When the (11-20) rhombohedral sodium niobate surface [R3c] (11.0 Å film) is calculated with GGA-PBE (remark: doubtful: it includes the strain energy of another functional's geometry), the surface energy is 0.77 J m-2.

We ran GGA-PBEsol on the (010) Ti2HfCN2 surface [Imm2] (6.5 Å film) and found that its surface energy is 1.67 J m-2.